First-principles data

When the (100) face of intermetallic Mg₈In₃ in C2/m, monoclinic (9.6 Å film) is calculated with DFT (r2SCAN) (remark: doubtful), the N(E) within ~0.2 eV of EF is 0.530 states/eV per atom.